Within r2SCAN+D4, Br1 N2 Nd3 Se1 (space group #62) is found to have a bulk elastic modulus of 47 GPa.